Simulation summary

1. LaZn2HgSi [I4mm]: BLYP enthalpy of formation -0.45 eV atom⁻¹